Calculated properties

## LaAu2Si2 in I4/mmm, r2SCAN structure
PBEsol + Boltzmann transport with a constant mean free path results
remark: the same calculation in r2SCAN missed its lab check
295 K ordinary Hall coeff. (low field, B along a, − for electrons, + for holes): 3.91 ×10⁻¹⁰ m³/C
low-field ordinary RH (295 K, H ∥ c): 2.06 ×10⁻¹⁰ m³/C
direction-averaged ordinary low-field Hall coefficient RH at 295 K (negative for electrons): 3.29 ×10⁻¹⁰ m³/C

## InPt2Sc in Fm-3m, No. 225, r2SCAN structure
HSE06 + Boltzmann transport with a constant mean free path results
remark: the same calculation in r2SCAN missed its lab check; the lattice has imaginary phonons at 295 K in one or more functionals
weak-field ordinary Hall coefficient at 295 K: 1.06 ×10⁻¹⁰ m³/C

## hexagonal magnesium diboride, r2SCAN structure
PBEsol + Boltzmann transport with a constant mean free path results
remark: the same calculation in r2SCAN missed its lab check
295 K ordinary Hall coeff. (low field, B along a, − for electrons, + for holes): 0.009 ×10⁻¹⁰ m³/C
low-field ordinary RH (295 K, H ∥ c): 2.71 ×10⁻¹⁰ m³/C
direction-averaged ordinary low-field Hall coefficient RH at 295 K (negative for electrons): 0.910 ×10⁻¹⁰ m³/C

## AuNa2 in I4/mcm, No. 140, r2SCAN structure
HSE06 + Boltzmann transport with a constant mean free path results
remark: the same calculation in r2SCAN missed its lab check; a component's sign depends on the scattering that is assumed; so anisotropic that a polycrystal's value can lie far from the mean
295 K ordinary Hall coeff. (low field, B along a, − for electrons, + for holes): -2.02 ×10⁻¹⁰ m³/C
low-field ordinary RH (295 K, H ∥ c): -1.16 ×10⁻¹⁰ m³/C
direction-averaged ordinary low-field Hall coefficient RH at 295 K (negative for electrons): -1.73 ×10⁻¹⁰ m³/C

## AuGaZr in P-6m2, No. 187, r2SCAN structure
HSE06 + Boltzmann transport with a constant relaxation time results
remark: the same calculation in r2SCAN missed its lab check on Hall coefficients for a constant mean free path; the mean Hall coefficient's sign depends on the scattering that is assumed
295 K ordinary Hall coeff. (low field, B along a, − for electrons, + for holes): 24.4 ×10⁻¹⁰ m³/C
low-field ordinary RH (295 K, H ∥ c): 55.5 ×10⁻¹⁰ m³/C
direction-averaged ordinary low-field Hall coefficient RH at 295 K (negative for electrons): 34.8 ×10⁻¹⁰ m³/C

## GeHfPd in P21/m, No. 11, r2SCAN structure, axes b < a < c
LAK + Boltzmann transport with a constant relaxation time results
remark: the same calculation in r2SCAN missed its lab check on Hall coefficients for a constant mean free path; so anisotropic that a polycrystal's value can lie far from the mean
direction-averaged ordinary low-field Hall coefficient RH at 295 K (negative for electrons): 9.74 ×10⁻¹⁰ m³/C

## Na5Sn2 in R-3m, No. 166, r2SCAN structure
r²SCAN + spin-orbit coupling + Boltzmann transport with a constant mean free path results
remark: the same calculation in r2SCAN missed its lab check; a component's sign depends on the scattering that is assumed
295 K ordinary Hall coeff. (low field, B along a, − for electrons, + for holes): 11.1 ×10⁻¹⁰ m³/C
low-field ordinary RH (295 K, H ∥ c): -0.123 ×10⁻¹⁰ m³/C
direction-averaged ordinary low-field Hall coefficient RH at 295 K (negative for electrons): 7.37 ×10⁻¹⁰ m³/C

## Rb2Au3 in Immm, r2SCAN structure, axes a < b < c
r²SCAN + Boltzmann transport with a constant relaxation time results
remark: this method missed its lab check on Hall coefficients for a constant mean free path; so anisotropic that a polycrystal's value can lie far from the mean
295 K ordinary Hall coeff. (low field, B along a, − for electrons, + for holes): -4.49 ×10⁻¹⁰ m³/C
low-field ordinary Hall constant at 295 K for a field applied along the b direction (positive if hole-like): -5.15 ×10⁻¹⁰ m³/C
low-field ordinary RH (295 K, H ∥ c): 0.379 ×10⁻¹⁰ m³/C
direction-averaged ordinary low-field Hall coefficient RH at 295 K (negative for electrons): -3.09 ×10⁻¹⁰ m³/C

## Pd3Be in Cmcm, r2SCAN structure, axes a < c < b
HSE06 + Boltzmann transport with a constant relaxation time results
remark: the same calculation in r2SCAN missed its lab check on Hall coefficients for a constant mean free path
295 K ordinary Hall coeff. (low field, B along a, − for electrons, + for holes): -1.78 ×10⁻¹⁰ m³/C
low-field ordinary Hall constant at 295 K for a field applied along the b direction (positive if hole-like): -1.97 ×10⁻¹⁰ m³/C
low-field ordinary RH (295 K, H ∥ c): -1.47 ×10⁻¹⁰ m³/C
direction-averaged ordinary low-field Hall coefficient RH at 295 K (negative for electrons): -1.74 ×10⁻¹⁰ m³/C

## SrZn5 in P6/mmm, No. 191, r2SCAN structure
LAK + Boltzmann transport with a constant mean free path results
remark: the same calculation in r2SCAN missed its lab check
295 K ordinary Hall coeff. (low field, B along a, − for electrons, + for holes): 1.80 ×10⁻¹⁰ m³/C
low-field ordinary RH (295 K, H ∥ c): 0.378 ×10⁻¹⁰ m³/C
direction-averaged ordinary low-field Hall coefficient RH at 295 K (negative for electrons): 1.33 ×10⁻¹⁰ m³/C

## Heusler Cu2GaSc, r2SCAN structure
PBEsol + Boltzmann transport with a constant relaxation time results
remark: the same calculation in r2SCAN missed its lab check on Hall coefficients for a constant mean free path
weak-field ordinary Hall coefficient at 295 K: 0.201 ×10⁻¹⁰ m³/C

## Ga8Ir3Lu3 in Immm, No. 71, r2SCAN structure, axes a < b < c
r²SCAN + spin-orbit coupling + Boltzmann transport with a constant mean free path results
remark: the same calculation in r2SCAN missed its lab check; the mean Hall coefficient's sign depends on the scattering that is assumed; so anisotropic that a polycrystal's value can lie far from the mean
295 K ordinary Hall coeff. (low field, B along a, − for electrons, + for holes): -7.91 ×10⁻¹⁰ m³/C
low-field ordinary Hall constant at 295 K for a field applied along the b direction (positive if hole-like): 4.13 ×10⁻¹⁰ m³/C
low-field ordinary RH (295 K, H ∥ c): 1.19 ×10⁻¹⁰ m³/C
direction-averaged ordinary low-field Hall coefficient RH at 295 K (negative for electrons): -0.862 ×10⁻¹⁰ m³/C